Ag₃HS₂ [No. 166] by r2SCAN meta-GGA → density 5.22 g/cm³, energy above competing phases 28 meV/atom
Ni₂P₃S [No. 4] by r2SCAN meta-GGA → density 4.89 g/cm³, energy above competing phases 36 meV/atom, cohesive energy 4.15 eV/atom, states at Fermi level 0.43 per eV per atom
Bi₂BrLaO₄ [No. 123] by r2SCAN meta-GGA → density 7.84 g/cm³, energy above competing phases -64 meV/atom, cohesive energy 4.77 eV/atom
LaRu [No. 62] by r2SCAN meta-GGA → density 7.77 g/cm³, cohesive energy 5.28 eV/atom, states at Fermi level 0.517 per eV per atom